Simulation summary

compound & space group & functional & calculated minimum vertical gap between the valence and conduction bands [eV] \\
\hline
As2 Ca1 O6 & P6$_3$/mcm, #193 & DFT (r2SCAN) & 4.70 \\